{"compound": "AlLaO3", "space_group": "Imma, #74", "method": "PBEsol", "static relative permittivity (at 0 K)": 26.7}
{"compound": "Ni–Pb pair (neutral atoms, isolated)", "system": "energies in the center-of-mass system, collision at zero impact parameter, lowest state found", "method": "scalar-relativistic CCSD(T)", "remark": "not checked against measurements; lacks spin-orbit coupling, which matters here", "distance of closest approach at 1 eV [Å]": 1.868, "distance of closest approach at 3 eV [Å]": 1.784, "distance of closest approach at 10 eV [Å]": 1.617, "distance of closest approach at 300 eV [Å]": 0.903}
{"compound": "interstitial hydrogen impurity at the (101) twin plane of NiSi (MnP prototype)", "system": "solute coverage of 0.99 nm⁻²", "method": "r2SCAN", "remark": "a lower structure may exist", "closest H-Ni approach [Å]": 1.64, "closest H-Si approach [Å]": 2.07, "net atomic charge of the H solute from Bader analysis [e]": -0.23, "additional expansion perpendicular to the boundary plane vs. the clean boundary [Å]": 0.03}
{"compound": "Si(100)-(2×1), with one OH and one H on each dimer, and every OH on the same side of the row", "system": "surface O atom (bonded to H and Si, and to Al of the adsorbate; donating an H bond to O; level with the adsorbate-free surface's top heavy atom) beside intact adsorbed AlHMe2, coverage 0.85 per nm²", "method": "r2SCAN on r2SCAN+rVV10 geometries", "ground-state Bader charge of O [e]": -1.56, "QTAIM charge of O in the presence of the core hole, including the hole's charge [e]": -1.13}
{"compound": "Lu-doped, O-deficient tetragonal HfO2 (P42/nmc) with Lu on 12.5% of cation sites and compensating vacancies on 3.12% of O sites", "system": "relaxed lattice parameters and positions (zero stress), one Hf28Lu4O62 SQS, no configurational averaging", "method": "HSE06 on r2SCAN+rVV10 geometries", "remark": "not checked against measurements", "calculated bandgap energy (counting any defect levels) [eV]": 6.02}
{"compound": "MgO", "space_group": "Fm-3m", "system": "C on O's site, charge +3, spin 1/2, about Cs symmetry, nucleus: Mg with 5 O at 1.96 to 2.15 Å and 1 C at 2.19 Å, 2.19 Å from the atom with the most spin, mean of 2 alike", "method": "r2SCAN on HSE06 geometries", "remark": "this charge is never the stable one", "atomic spin population (Voronoi partitioning) [electrons]": 0.011}
{"compound": "MoOF4_ads + AlH2_ads → MoOF3_ads + AlH2F_ads over Mo(110)", "method": "harmonic transition-state theory on r2SCAN+rVV10//rev-vdW-DF2", "remark": "the same calculation in rev-vdW-DF2 missed its lab check on barriers", "log10 k_fwd (s⁻¹ per site, unit coverages) at 200 °C": 9.4, "log10 k_fwd (s⁻¹ per site, unit coverages) at 300 °C": 9.9, "log10 k_fwd (s⁻¹ per site, unit coverages) at 400 °C": 10.3, "log10 of the reverse rate constant in s⁻¹ at 300 °C, per site at unit coverages": -2.1}
{"compound": "amorphous mixed oxide of indium, gallium and zinc in the atomic proportions 3:1:1", "system": "Zn atom (bonded to 4 O; 2.84 Å from the defect) at interstitial H (charge +1; as a hydroxyl; nearest metals In at 2.5 Å, Zn at 2.6 Å, In at 2.8 Å, In at 2.8 Å and Zn at 2.8 Å)", "method": "HSE06 on r2SCAN geometries", "remark": "such values missed their lab check; a learned potential made the glass; includes a lasting rearrangement of the glass", "nuclear quadrupole coupling constant C_Q of ⁶⁷Zn [MHz]": 23.7}